Calculated properties

a-SiO$_{2}$ (4.1 OH/nm²), reaction O-H* + Ru(EtCp)2 → O-Ru(EtCp)* + EtCpH (Ru(EtCp)2 = bis(ethylcyclopentadienyl)ruthenium) at a full inhibitor layer of (diethylamino)trimethylsilane (bound by SiMe3(NEt2) + H* → SiC3H9* + C4H11N; 2.8 per nm²), less one molecule per cell,, 1.45 nm² surface unit cell, gas-phase pressure of 10 Pa / transition-state theory on r2SCAN+rVV10 (remark: not checked against measurements; one patch of a glass that a learned potential made; the slab has a lower form; with estimated vibrations) / log10 of the net rate per site in s⁻¹, ignoring competing reactions (150 °C): -22.5 / log10 of the net rate per site in s⁻¹, ignoring competing reactions (250 °C): -18.8 / log10 of the net rate per site in s⁻¹, ignoring competing reactions (350 °C): -16.2
NH$_{2}$/NH-terminated amorphous Si$_{3}$N$_{4}$ (4.3 NH$_{2}$/nm², 4.3 NH/nm²), reaction N-H* + HfCl4 → N-HfCl3* + HCl at a full inhibitor layer of pivalic acid (bound by tBuCOOH + NH2* → C5H9O2* + NH3; 3.4 per nm²), 1.16 nm² surface unit cell, gas-phase pressure of 10 Pa / transition-state theory on HSE06-D3(BJ)//r2SCAN+rVV10 (remark: not checked against measurements; from a constrained structure, not a true saddle; its edge-sharing tetrahedra may be unusually reactive; one patch of a glass that a learned potential made; the final products' energy is unknown; the slab has a lower form; with estimated vibrations) / log10 of the net rate per site in s⁻¹, ignoring competing reactions (150 °C): -38.0 / log10 of the net rate per site in s⁻¹, ignoring competing reactions (250 °C): -31.1 / log10 of the net rate per site in s⁻¹, ignoring competing reactions (350 °C): -26.3